According to r²SCAN, Dy3La2Pt4 (space group P2_1/c) has a shear modulus of 21 GPa and an elastic modulus (E) of 57 GPa.
According to r²SCAN, YPt2Au3 (space group P-62m) has a magnetization M of 0.00 μ_B/atom.
At the r2SCAN+rVV10 level, Pd5Se2Sn (space group I4/mmm) shows a bulk modulus K of 62 GPa.
At the r2SCAN+rVV10 with the gap of HSE06, with independent particles level, Zn4TeSe3 (space group I-42m) shows a largest principal refractive index in the long-wavelength limit of 2.55 and a WDD single-effective-oscillator energy Eo of 5.6 eV.
According to r²SCAN, the (201) surface of NiPdTe (space group P4/nmm) (no spin) has a surface energy of 0.59 J/m².
According to r²SCAN, AlB6BiO18Sr6 (space group R-3) has a highest directional κL at 300 K (r2SCAN) of 1.82 W/(m·K).
According to Boltzmann equation in the hybrid HSE06, Bi2WO6 (space group Aea2) has a ratio of coherences' conductivity κC to total lattice thermal conductivity at 300 K (Boltzmann equation, HSE06) of 23.94 %, a lattice thermal conductivity anisotropy ratio κ_max/κ_min at 300 K (BTE, HSE06) of 2.02, a HSE06 Boltzmann-transport lattice thermal conductivity κl along the poorest-conducting direction at 300 K of 1.27 W/(m·K), an average fractional linewidth Γ/ω at T = 300 K from the HSE06 phonon BTE of 3.82 % and a directionally averaged HSE06 κL at 300 K of 2.05 W/(m·K).
According to r²SCAN, AlCNSi (space group Pmc2_1) has a theoretical energy gap of 3.19 eV.